Computed values

NaO<sub>5</sub>PtV (C2/c) / DFT-r2SCAN / net spin moment μ<sub>S</sub> from a spin-orbit calculation: 0.17 μB per formula unit